Calculated properties

## NaLaO2 (Fd-3m), compare: structure
BEEF-vdW against the same structure results
BEEF-vdW energy difference, this structure minus the lower one in its trial report: 55 meV/atom